[MGGAC] ScPd14Ag intermetallic [#123], neutral point defect O_i, periodic cell with 32 atoms: average DOS within approximately ±0.4 eV of the Fermi level = 1.043 states/eV per atom